Calculated properties

| Compound | Case | Method | Remark | Enthalpy of mixing from the two-dimensional end members BeSiCS and ZnSiCS of the same structure type [meV per atom] |
|---|---|---|---|---|
| BeC2S2Si2Zn | nanosheet | PBE | doubtful: the cell and its end members may not have kept one structure | -6.762 |
| BeC4S4Si4Zn3 | nanosheet | PET-OMat-S (machine-learned potential) | doubtful: the cell and its end members may not have kept one structure | -9.851 |